Calculated properties

| Formula | Case | Functional | Result |
|---|---|---|---|
| the first transition state in the aqueous cleavage of the Ti-O bond of Ti(OH)3-OTi(OH)3 (a cluster model of TiO2) by HF | 6 further explicit waters, etchant at 1 mol/L, a path on which the metal first binds the new group; at this point: Ti-F forms | ωB97M-V/SMD//B3LYP-D4 | bond order (Wiberg) of the Ti–O linkage to the departing fragment 0.68; IAO charge on the central Ti atom 1.49 e; IAO partial charge of the leaving oxygen atom -0.68 e; Wiberg bond order of the Ti–F bond being formed 0.07 |
| fourth intermediate in the aqueous cleavage of the Ti-O bond of Ti(OH)3-OSi(OH)3 (a cluster model of a silicate of Ti) by H2O2 (keeping its O-O bond) | 3 further explicit waters, etchant at 1 mol/L, a path on which the metal first binds the new group; at this point: with the bond whole and a new group other than water on the metal | ωB97M-V/SMD//B3LYP-D4 | bond order (Wiberg) of the Ti–O linkage to the departing fragment 0.27; IAO charge on the central Ti atom 1.48 e; IAO partial charge of the leaving oxygen atom -0.86 e |